Cu4 Fe2 O15 Sr4 Y2 (Fmmm, #69) was studied in r2SCAN+U, where its volume equals 12 Å³ per atom. Within r²SCAN, Ga1 Mg5 Ni6 (Immm, #71) is found to have a volume of 13 Å³ per atom. TiNb2Si6 (C222) was studied in r²SCAN, where its volume equals 14 Å³ per atom. Within r²SCAN, C1 Cr2 Ir1 (P6_3/mmc, #194) is found to have a volume of 11 Å³ per atom.